[GGA-PBEsol] Cs3MnH5 (I4/mcm), point defect Vac_Mn×, 36-atom supercell, referenced to the pure elements: formation energy = 3.38 eV
[HSE] tetragonal silver tantalate (100), 8.3 Å thick: ionization energy = 7.05 eV